First-principles data

With GGA-PBEsol, we obtain for Al4 As5 B4 P1 Sb2 in P1, no. 1 a ⟨dNN⟩ for P of 2.044 Å.
Calculations on Al3 As4 B2 Ga1 P2 in Cm, no. 8 with GGA-PBE yield a ⟨dNN⟩ for P of 2.027 Å and a ⟨dNN⟩ for As of 2.220 Å.
With GGA-PBE, we obtain for K8SbP5 in Amm2 a ⟨dNN⟩ for P of 2.320 Å.
Calculations on Al2 As4 B3 P1 in Cm, no. 8 with GGA-PBEsol yield a ⟨dNN⟩ for P of 2.000 Å and a ⟨dNN⟩ for As of 2.097 Å.
Calculations on In4B2As3P3 in P1 with GGA-PBEsol yield a ⟨dNN⟩ for P of 1.954 Å.
Calculations on Al3 As1 B2 Ga1 P5 in Cm, no. 8 with GGA-PBE yield a ⟨dNN⟩ for P of 2.084 Å and a ⟨dNN⟩ for As of 2.175 Å.
With GGA-PBEsol, we obtain for Sc3B5P8 in Pm a ⟨dNN⟩ for P of 1.941 Å.